Calculated properties

* RbSnBr₂Cl (space group Pnma): HSE06 calculated least direct gap 3.66 eV
* MoSe₂ doped to 10^19.78 cm⁻³ with niobium and grown at 1100 °C with the anion chemical potential a fraction 0.7 of the way from the anion-poor to the anion-rich limit: VASP (PBEsol) log10 of the holes per cm³ 19.78, acceptor level 0.0840 eV, log10 of the solubility per cm³ 21.17, supersaturation -0.813 eV
* Tl primary knock-on atom in InSb: VASP (LDA) displacement threshold 6.30 eV, least electron energy that displaces 417 keV, barrier against return 0.640 eV, pair's relaxation volume -22.4 Å³
* cesium palladium phosphide (Cs₂Pd₃P₂) (space group P-3m1), (0001) surface plane: r2SCAN+rVV10 work function 1.6 eV
* Sc₂Pd₂Hg intermetallic (space group P4mm), (001) surface plane: r2SCAN+rVV10 surface energy 0.7 J/m²
* DyPtSn intermetallic (space group P-62m): r2SCAN density 12.25 g/cm³, energy above competing phases -153 meV/atom, states at Fermi level 0.28 per eV per atom
* titanium tantalum gallium carbide (Ti₃Ta₂Ga₂C₄) (space group R-3m): r2SCAN density 8.27 g/cm³, energy above competing phases 25 meV/atom, cohesive energy 6.79 eV/atom, states at Fermi level 0.43 per eV per atom
* HT-clinoenstatite MgSiO₃: r2SCAN formation energy -3.1 eV per atom; vs expt.: MgSiO3 (I): formation enthalpy = -1548.9 kJ/mol (298.15 K, HF solution calorimetry)